Calculated properties

Task: estimate the RPBE result for substitutional W on Sc sites at the Σ5 (210)[001] STGB in L1₂ Al3Sc (0.89 solute atoms per nm²) (remark: not checked against measurements).
Answer: energy of segregation from the same kind of site in bulk Al3Sc to the most stable site (negative if bound) -0.40 eV